Calculated properties

According to ωB97M-V//ωB97X-D3(BJ), the gas-phase dissociative ionization e⁻ + Ti(NH2)(NMe2) → Ti(NH2) + NMe2⁺ + 2 e⁻ (remark: not checked against measurements; unsure, as CCSD(T) disagrees; a structure keeps a stray imaginary mode; a ground state's spin is unsure; the ion is taken intact, though it has a lower isomer) has a thermochemical threshold energy at 0 K of 12.29 eV.
At the DFT (r2SCAN) level, F on O's site in amorphous InGaZnO4 (at an O site originally bonded to Ga at 1.83 Å, Zn at 1.93 Å, Zn at 1.96 Å) (remark: a learned potential made the glass; not checked against measurements; one site in one model; the ion has left its site, so it's more like an interstitial near a neutral vacancy) shows a transition level below conduction band (+1/-1) of -0.89 eV.
According to a collision-limit estimate on ωB97M(2)//PBE0-D3(BJ), the gas-phase reaction MoH4 → MoH3 + H (remark: not checked against measurements) has a log10 of an upper bound on the high-pressure rate constant in s⁻¹ (200 °C) of -9.6, a log10 of an upper bound on the high-pressure rate constant in s⁻¹ (300 °C) of -4.9 and a log10 of an upper bound on the high-pressure rate constant in s⁻¹ (400 °C) of -1.6.
At the DFT (r2SCAN) level, hexagonal Laves phase ReBe2 (remark: not checked against measurements) shows a Fermi surface area summed over both spins of 32.0 Å⁻², a mean Fermi velocity of 6.49 ×10⁵ m/s and a density of states at the Fermi level of 0.327 states/(eV atom).
According to r2SCAN+rVV10, the reaction AcOH → OAc* + H* (by O-H scission, opening one of the surface's Si-N bonds; AcOH = acetic acid) on β-Si3N4(0001) with 6.0 × 10¹⁴ cm⁻² OH and 6.0 × 10¹⁴ cm⁻² NH (1.50 nm² cell) (remark: the slab has a lower form) has a length of the new H-N bond in the product of 1.01 Å and a length of the new O-Si bond in the product of 1.72 Å.
According to DFT (LDA), a bilayer of α-In2Se3-type In2S3 (fourfold side down) on α-In2Se3-type In2S3 (fourfold side up) sliding from AcBbA BaAcB to AcBbA CbBaC stacking (sites lettered from the bottom, anions in capitals) (remark: not checked against measurements; a layer's own planes slip at some shifts, so it may keep its form only by symmetry) has a lattice constant (fixed at the lone layer's) of 3.824 Å and a peak interlayer shear stress (out of AcBbA CbBaC stacking) of 414 MPa.
At the LAK on r2SCAN geometries level, an O atom (bonded to 1 In and 2 Ga at 1.85 to 2.13 Å) in In-Ga-Zn oxide (amorphous, 1:3:2 metal atomic ratio) (defect-free, quenched sample 7) (remark: such values missed their lab check; a learned potential made the glass) shows a quadrupole coupling C_Q of ¹⁷O of 5.06 MHz.
According to PBE0-D3(BJ)/SMD//B3LYP-D4, the aqueous cleavage of the Si-Ge bond of Si(OSiH3)(GeH3)2-GeH3 (a cluster model of SiGe under its native oxide) by water (3 further explicit waters, in pure water, an alternative to the lowest path found, associative path) (remark: this method missed its lab check; ωB97M-V's barriers for Ge and SiGe are far above those from measured etch rates) has a Gibbs energy barrier at 25 °C (largest rise from the reactants or any minimum reached first) of 91.1 kJ/mol.
According to rev-vdW-DF2, SiH3CH2CHCH2 on Ni/Si-terminated NiSi(111) (remark: this method missed its lab check; some starts fell apart, so it may be short-lived) has an adsorption energy (negative if bound) of -1.73 eV and a formation energy (against CH4(g), SiH4(g) and H2(g)) of 1.31 eV.
According to transition-state theory on rev-vdW-DF2//r2SCAN+rVV10, the reaction HfCp2Cl2 → Hf(C5H5)2Cl* + Cl* (opening one of the surface's Si-Si bonds; HfCp2Cl2 = dichlorobis(cyclopentadienyl)hafnium) on Si(100)-(2×1) with two H per dimer, one on each dimer atom (1.18 nm² cell, gas at 10 Pa) (remark: this method missed its lab check on sticking probabilities; a lower path may exist; the saddle may be that of another motion; with estimated vibrations) has a log10 of the rate constant of the reaction from the adsorbed state in s⁻¹ (250 °C) of -7.9.
According to harmonic transition-state theory on optB88-vdW//rev-vdW-DF2, NH2N(a) → NH2(a) + N(a) on the Ru(10-11) facet (remark: the same calculation in rev-vdW-DF2 missed its lab check on barriers) has a log10 of the forward rate constant in s⁻¹ (200 °C) of 7.4, a log10 of the forward rate constant in s⁻¹ (300 °C) of 8.3, a log10 of the forward rate constant in s⁻¹ (400 °C) of 8.9 and a log10 of the backward rate constant in s⁻¹ (300 °C, per site at unit coverages) of -6.8.
According to PBEsol on HSE06 geometries, P on N's site next to interstitial H in wurtzite GaN [P63mc] (charge 0, spin 1/2, about Cs symmetry, nucleus: P with 1 H at 1.69 Å and 4 Ga at 2.22 to 2.27 Å, part of the defect, 1.69 Å from the atom with the most spin) (remark: this charge is never the stable one) has a net spin on the atom (in its Voronoi cell) of 0.152 electrons.